First-principles data

rhombohedral AlF3, molybdenum interstitial by HSE06 -> shortest Mo–F separation, defect charge -2 1.98 Å, shortest Mo–F separation, defect charge -3 2.08 Å
alpha-CaF2, calcium-site molybdenum by DD-RSH-CAM (remark: this charge state isn't settled) -> shortest Mo–F separation, defect charge +4 1.85 Å, displacement of Mo from the lattice site in charge state +4 0.02 Å, shortest Mo–F separation, defect charge +3 1.94 Å, displacement of Mo from the lattice site in charge state +3 0.02 Å, shortest Mo–F separation, defect charge +2 2.06 Å, displacement of Mo from the lattice site in charge state +2 0.00 Å